Simulation summary

derived from HSE06 and from an estimate of the branch point (r2SCAN+rVV10) run on Ga7AlSb8 [F-43m] finished: shifted branch-point energy relative to the conduction band minimum = -0.79 eV
derived from HSE06 and from an estimate of the branch point (r2SCAN) run on ordered In0.8Ga0.2N [Cmc21] finished: shifted branch-point energy relative to the conduction band minimum = 0.71 eV